Formula & Space group & Theory & Result \\
\hline
Sc3Mg5 & Im-3m & DFT-r2SCAN & principal EFG component V_zz at the Sc site 2.78 ×10²¹ V/m²; electric field gradient asymmetry η at the scandium nucleus 0.00; modulus of the scandium nuclear quadrupole coupling e²Qq/h 14.8 MHz; max. NQR freq. (Sc) 3.17 MHz \\
Na₃TlCl₆ & P3̄1c & r2SCAN+rVV10 & volume 25.4 Å³ per atom \\
AsIO₅ & Cc & DFT-r2SCAN & volume 15.2 Å³ per atom \\
Tl₆SeS₂ & C2/m & DFT-HSE06 & calculated bandgap 0.00 eV \\
CaAuIn₄ & Cmcm & DFT-r2SCAN & ΔE_f -0.43 eV atom⁻¹ \\
Sc₁₀Si₃As₃ & P6̄2m & DFT-r2SCAN & number of electrons per f.u. not assigned to any atom 0.37 \\
In₂ZrS₃ & P2₁/m & r2SCAN+rVV10 & elastic constant C46 -4.7 GPa \\
CeNi₅In & P6₃/mmc & DFT-r2SCAN & Bader partial charge averaged over Ce sites 1.42 e; Bader partial charge averaged over Ni sites -0.34 e; Bader partial charge averaged over In sites 0.26 e \\